{"compound": "Al2GaIn2P5", "space_group": "Cm", "system": "neutral aluminum-on-indium antisite (Al_In), 30-atom cell, from the pure elements", "method": "PET-OMat-S (machine-learned potential)", "E_f [eV]": -0.75}
{"compound": "Ga2In4P3As3", "space_group": "P1", "system": "neutral missing indium atom (v_In) (site 1 of 4), 24-atom cell, from the pure elements", "method": "DFT (PBEsol)", "remark": "doubtful", "E_f [eV]": 3.42}
{"compound": "BP", "system": "neutral B-on-P antisite in a sheet, 32-atom cell, P-rich", "method": "DFT (PBE)", "E_f [eV]": 2.54}
{"compound": "Nb2TaTiN4", "space_group": "P3m1", "system": "neutral missing nitrogen atom (v_N) (next to 3 Nb and 3 Ta), 32-atom cell, from the pure elements", "method": "MACE-MPA-0 (machine-learned potential)", "E_f [eV]": 3.32}
{"compound": "TaSi4C5", "space_group": "R3m", "system": "neutral silicon-on-carbon antisite (Si_C) (site 5 of 5), 40-atom cell, from the pure elements", "method": "DFT (PBEsol)", "E_f [eV]": 3.30}
{"compound": "Zn2STe", "space_group": "P3m1", "system": "neutral tellurium-on-zinc antisite (Te_Zn) (site 6 of 6), 36-atom cell, from the pure elements", "method": "DFT (PBEsol)", "E_f [eV]": 3.13}
{"compound": "ZnHf3N", "space_group": "Cmcm", "system": "neutral zinc interstitial (Zn_i), 30-atom cell, from the pure elements", "method": "r²SCAN+rVV10", "E_f [eV]": 3.12}
{"compound": "MoWS3Se", "space_group": "P3m1", "system": "neutral missing tungsten atom (v_W) (site 1 of 2), 36-atom cell, from the pure elements", "method": "PBE+D3(BJ)", "E_f [eV]": 6.41}
{"compound": "NbKO3", "space_group": "Pm", "system": "neutral hydrogen interstitial (H_i), 30-atom cell, from the pure elements", "method": "DFT (PBEsol)", "remark": "doubtful: a reported test of magnetic order or of stability may not show what is said of it", "E_f [eV]": 0.56}
{"compound": "ZrHfN2", "space_group": "P-6m2", "system": "neutral missing zirconium atom (v_Zr), 36-atom cell, from the pure elements", "method": "DFT (PBE)", "E_f [eV]": 3.70}
{"compound": "GaIn3PSb3", "space_group": "Pmm2", "system": "neutral missing antimony atom (v_Sb) (site 2 of 3), 32-atom cell, from the pure elements", "method": "PET-MAD-S 1.6 (machine-learned potential)", "E_f [eV]": 2.12}
{"compound": "ZrPtGe2", "space_group": "Pmn21", "system": "neutral Zr interstitial, 32-atom cell, from the pure elements", "method": "DFT (PBEsol)", "E_f [eV]": 1.07}